Simulation summary

monoclinic MnSb₂S₄, neutral Sb monovacancy (V_Sb), Sb-rich chemical potentials, position 4i, (x, y, z) = (0.35, 0, 0.13) | r2SCAN+rVV10 | unrelaxed formation energy: 2.69 eV | change of net moment: 1 μB
Cu2V2O7 (space group Fdd2), neutral V vacancy, V-rich | r2SCAN meta-GGA | unrelaxed formation energy: 15.41 eV | change of net moment: 1 μB
cubic Ti₃TaN₄ (space group Pm3̄m), neutral Ti monovacancy (V_Ti), Ti-rich conditions | r2SCAN meta-GGA | unrelaxed formation energy: 2.78 eV | change of net moment: 0.0 μB
B-type Sc₂O₃ (space group C2/m), neutral O monovacancy (V_O), O-rich chemical potentials, position 4i, (x, y, z) = (0.29, 0, 0.38) | r2SCAN meta-GGA | unrelaxed formation energy: 6.71 eV | change of net moment: 0.0 μB
orthorhombic HfRhPdAu (space group Pmmm), neutral Pd monovacancy (V_Pd), Pd-rich conditions | r2SCAN meta-GGA | unrelaxed formation energy: 2.23 eV | change of net moment: 0.0 μB
L10 FePd, neutral Pd monovacancy (V_Pd), Pd-rich conditions | r2SCAN meta-GGA | unrelaxed formation energy: 2.22 eV | change of net moment: -0.3 μB
BaPt2Ga2 (space group P21/c), neutral Pt vacancy, site 4e at 0.37 0.6 0.89, Pt-rich | r2SCAN meta-GGA | unrelaxed formation energy: 2.49 eV | change of net moment: 0.0 μB
tetragonal LaNi₂Si₂ (space group I4/mmm), neutral Si monovacancy (V_Si), Si-rich conditions | r2SCAN meta-GGA | unrelaxed formation energy: 3.01 eV | change of net moment: 0.0 μB
hexagonal Zr₂Ge (space group P6̄2m), neutral Ge monovacancy (V_Ge), 1a site (0, 0, 0), Ge-rich conditions | r2SCAN meta-GGA | unrelaxed formation energy: 4.53 eV | change of net moment: 0.0 μB
orthorhombic Y₂Cu₂O₅ (space group Pnma), neutral Y monovacancy (V_Y), Y-rich conditions | r2SCAN meta-GGA | unrelaxed formation energy: 14.28 eV | change of net moment: 3 μB
AgSn2(PO4)3 (space group R-3c), neutral Ag vacancy, Ag-rich | r2SCAN meta-GGA | unrelaxed formation energy: 1.69 eV | change of net moment: 1 μB
tetragonal Tb₂Au₂In (space group P4/mbm), neutral Au monovacancy (V_Au), Au-rich conditions | r2SCAN meta-GGA | unrelaxed formation energy: 1.93 eV
TiS (space group P63/mmc), neutral S vacancy, S-rich | r2SCAN meta-GGA | unrelaxed formation energy: 4.59 eV | change of net moment: 0.0 μB
monoclinic Sc₅TiN₆ (space group C2/m), neutral Sc monovacancy (V_Sc), 2a site (0, 0, 0), Sc-rich conditions | r2SCAN meta-GGA | unrelaxed formation energy: 7.14 eV | change of net moment: 0.0 μB
hexagonal Th₇Ru₃ (space group P6₃mc), neutral Ru monovacancy (V_Ru), Ru-rich conditions | r2SCAN meta-GGA | unrelaxed formation energy: 2.32 eV | change of net moment: 0.0 μB
stillwellite-type BaBAsO₅, neutral B monovacancy (V_B), B-rich conditions | r2SCAN meta-GGA | unrelaxed formation energy: 11.74 eV | change of net moment: 1 μB
InGeSe3 (space group P-31m), neutral Se vacancy, Se-rich | r2SCAN+rVV10 | unrelaxed formation energy: 2.41 eV | change of net moment: 0.0 μB
β-Ga₂O₃, neutral O monovacancy (V_O), O-rich chemical potentials, position 4i, (x, y, z) = (0.5, 0, 0.76) | r2SCAN meta-GGA | unrelaxed formation energy: 5.09 eV | change of net moment: 0.0 μB
rhombohedral KZn₄P₃ (space group R3̄m), neutral Zn monovacancy (V_Zn), 6c site (0, 0, 0.2), under Zn-rich conditions | r2SCAN meta-GGA | unrelaxed formation energy: 1.34 eV | change of net moment: 0.0 μB
monoclinic Nb₂Se₃ (space group P2₁/m), neutral Nb monovacancy (V_Nb), lattice site 2e, (x, y, z) = (0.32, 0.25, 0.5), at the Nb-rich chemical potential | r2SCAN meta-GGA | unrelaxed formation energy: 2.54 eV
ZrGeTe (space group P4/nmm), neutral Ge vacancy, Ge-rich | r2SCAN meta-GGA | unrelaxed formation energy: 2.00 eV | change of net moment: 0.0 μB
monoclinic Ga₂S₃ (space group Cc), neutral S monovacancy (V_S), 4a site (0.2, 0.09, 0.63), S-rich conditions | r2SCAN meta-GGA | unrelaxed formation energy: 2.69 eV | change of net moment: 0.0 μB
4H-ZnS, neutral S monovacancy (V_S), 2b position, (x, y, z) = (1/3, 2/3, 0.44), S-rich chemical potential | r2SCAN meta-GGA | unrelaxed formation energy: 4.61 eV | change of net moment: 0.0 μB
Ba2BiInS5 (space group Cmc21), neutral Bi vacancy, Bi-rich | r2SCAN+rVV10 | unrelaxed formation energy: 5.32 eV | change of net moment: 1 μB
cubic GaNb₄S₈ (space group F4̄3m), neutral Nb monovacancy (V_Nb), Nb-rich conditions | r2SCAN meta-GGA | unrelaxed formation energy: 3.73 eV
hexagonal Zr₅Ga₄ (space group P6₃/mcm), neutral Ga monovacancy (V_Ga), 2b lattice site, (x, y, z) = (0, 0, 0), Ga-rich chemical potential limit | r2SCAN meta-GGA | unrelaxed formation energy: 1.45 eV | change of net moment: 0.0 μB
triclinic Ca₂V₂O₇ (space group P1̄), neutral O monovacancy (v_O), O-rich chemical potentials, position 2i, (x, y, z) = (0.04, 0.9, 0.63) | r2SCAN meta-GGA | unrelaxed formation energy: 4.73 eV | change of net moment: 2 μB
monoclinic Nb₂(PO₄)₃ (space group C2/c), neutral Nb monovacancy (V_Nb), Nb-rich conditions | r2SCAN meta-GGA | unrelaxed formation energy: 12.40 eV
tetragonal Y₂Au₂Pb (space group P4₂/mnm), neutral Pb monovacancy (V_Pb), Pb-rich conditions | r2SCAN meta-GGA (remark: ends as Au on Pb's site beside a vacancy of Au) | unrelaxed formation energy: 1.99 eV
rhombohedral RbBe₂(BO₃)F₂ (space group R3̄c), neutral Be monovacancy (V_Be), Be-rich conditions | r2SCAN meta-GGA | unrelaxed formation energy: 11.43 eV | change of net moment: 2 μB
rhombohedral ordered In₀.₅Al₀.₅As (space group R3m), neutral As monovacancy (V_As), 3a site (0, 0, 0.62), As-rich conditions | r2SCAN+rVV10 | unrelaxed formation energy: 3.71 eV | change of net moment: 1 μB
Ba2ZrSnO6 (space group Fm-3m), neutral O vacancy, O-rich | r2SCAN meta-GGA | unrelaxed formation energy: 5.96 eV | change of net moment: 0.0 μB